{"compound": "Cd3TeO6", "space_group": "R-3", "system": "(11-20) surface", "method": "r²SCAN", "remark": "on (11−20), next to Cd and O", "kinetic barrier to dissociative adsorption of H2 gas with the r2SCAN meta-GGA [eV]": 0.283, "r²SCAN barrier height ΔE‡ for dissociating adsorbed H2 [eV]": 0.42, "DFT-r2SCAN transition-state energy for bond cleavage in H2 [eV]": 0.28, "E_FS(H2 dissociation, adjacent fragments, r²SCAN) [eV]": -0.80}
{"compound": "Ti2GaGe3", "space_group": "Amm2", "system": "(113) surface", "method": "r²SCAN", "remark": "on the second side of (113), next to Ge and Ti", "kinetic barrier to dissociative adsorption of N2 gas with the r2SCAN meta-GGA [eV]": 1.14}